DFT results

monoclinic Mo₄SeTe₇ in Pm, No. 6 was studied in HSE06@PBE, where its theoretical largest eigenvalue gap in the neighborhood of the Fermi level equals 1.073 eV and its theoretical energy separation between the highest filled and lowest empty states equals 1.073 eV.
Within HSEsol, a Ti substitutional on Ta (Ti(Ta)) in 6H-Ba₄Ta₂O₉ in P6₃/m, No. 176 (on 1 of 4 sublattice sites) is found to have a theoretical largest eigenvalue gap in the neighborhood of the Fermi level of 4.770 eV, a theoretical energy separation between the highest filled and lowest empty states of 0.507 eV, a total spin magnetic moment of the cell of 1 Bohr magnetons and a largest single-site spin moment (m_max) of 0.228 Bohr magnetons.
Within HSE06@PBE, a P substitutional on O (P(O)) (next to 2 Al and 2 Lu) in rhombohedral LuAlO₃ (lutetium orthoaluminate) in R32, No. 155 (16.7% P doping) is found to have a theoretical largest eigenvalue gap in the neighborhood of the Fermi level of 1.817 eV, a theoretical energy separation between the highest filled and lowest empty states of 1.379 eV, a total spin magnetic moment of the cell of 1 Bohr magnetons and a largest single-site spin moment (m_max) of 0.281 Bohr magnetons.
Within PBE0@PBE, 6H-carborundum in P6₃mc, No. 186 is found to have a theoretical largest eigenvalue gap in the neighborhood of the Fermi level of 3.562 eV and a theoretical energy separation between the highest filled and lowest empty states of 3.562 eV. When it is measured, the band gap is 2.86 eV (α (mainly 6H), 298 K).